monoclinic hafnium(IV) oxide, O-site S next to Hf-site Y, charge +3, on the O site with 3 Hf at 2.04 to 2.14 Å, atom: Y with 6 O at 2.11 to 2.29 Å and 1 S at 3.09 Å, part of the defect; r²SCAN; Bader charge of Y (ground state) 2.22 e
Cr at the coincidence interface of Mo(110) with Si-terminated 3C-SiC(111), one solute atom per 0.84 nm², matched at 6:5 surface cells, rotated by 19.5°, SiC strained by 2.3% and 0.2%; GGA-PBEsol (remark: not checked against measurements; an idealized interface, with no sites tried inside the SiC); segregation energy from a substitutional site in bulk Mo (negative if bound) (most stable site) 0.16 eV
amorphous In-Zn oxide (In:Zn = 5:1), O atom (bonded to 2 In and 1 Zn; 2.85 Å from the defect) at an O vacancy (charge +2; the missing O was bonded to 4 In; nearest metals In at 2.0 Å, In at 2.5 Å, In at 2.9 Å, In at 3.0 Å and Zn at 3.2 Å); r²SCAN (remark: not checked against measurements; a learned potential made the glass; includes a lasting rearrangement of the glass; without the cell's charged background, about 0.2 eV higher per unit of positive charge; with the core hole its sign may differ); initial-state O 1s binding-energy shift (relative to its element's mean in the defect-free film) 0.45 eV; initial-state O 1s binding-energy shift (relative to the same atom without the defect) 0.23 eV
a CuInP2S6-type monolayer of AgAlP2S6, relaxed from a polar start, dipole pointing up; LDA (remark: not checked against measurements; it has no polar well); lattice constant 5.921 Å; thickness between its outer atomic planes 3.21 Å; electrostatic potential step (vacuum above minus below) 0.000 V